Computed values

* SrPt2As2 in P21/c, (001) surface, 13.3 Å film: r2SCAN specific surface energy 0.66 J/m2
* MgPdGa (100) surface in I4mm, No. 107, 6.5 Å thick film: r2SCAN specific surface energy 1.32 J/m2
* Pt7Sn3 in C2/m, (100) surface, 15.2 Å film: r2SCAN specific surface energy 0.96 J/m2
* Hf3CuC in Cmcm, (110) surface, 9.5 Å film: PBEsol specific surface energy 2.52 J/m2
* NbSn (001) surface in Cmcm, No. 63, 11.1 Å thick film: HSE06 (remark: doubtful: it includes the strain energy of another functional's geometry) specific surface energy 2.03 J/m2
* Hf2Nb2Zn (110) surface in I4/mmm, No. 139, 9.4 Å thick film: PET-OMAD-S (machine-learned potential) specific surface energy 1.81 J/m2
* Mg2TaN3 (110) surface in C2/c, No. 15, 5.0 Å thick film: SevenNet-0 (machine-learned potential) specific surface energy 1.30 J/m2
* BaHfSe3 in Cmcm, (001) surface, 7.8 Å film: r2SCAN specific surface energy 0.45 J/m2
* Y4Ag (101) surface in I4/mmm, No. 139, 10.4 Å thick film: WC (remark: doubtful: it includes the strain energy of another functional's geometry) specific surface energy 1.21 J/m2
* LaO2 in Amm2, (010) surface, 7.4 Å film: HISS (remark: doubtful: it includes the strain energy of another functional's geometry) specific surface energy 1.22 J/m2
* Sr2HgGe (110) surface in Fm-3m, No. 225, 8.2 Å thick film: PET-OMAD-S (machine-learned potential) specific surface energy 0.53 J/m2
* V2Se3 (110) surface in P-1, No. 2, 8.0 Å thick film: PBEsol (remark: not the ground state) specific surface energy 0.74 J/m2
* Pt2Pd8Sn (001) surface in C2/m, No. 12, 17.8 Å thick film: HSE06 (remark: doubtful: it includes the strain energy of another functional's geometry) specific surface energy 1.85 J/m2
* AgCd2GaS4 (100) surface in I-42m, No. 121, 8.6 Å thick film: HSE06 specific surface energy 0.63 J/m2
* ordered InAs0.6Sb0.4 (100) surface in C2/m, No. 12, 9.3 Å thick film: SCAN+rVV10 (remark: doubtful: it includes the strain energy of another functional's geometry) specific surface energy 0.62 J/m2
* Mg3YZn3 (0001) surface in P63/m, No. 176, 6.8 Å thick film: LDA (remark: doubtful: it includes the strain energy of another functional's geometry) specific surface energy 1.08 J/m2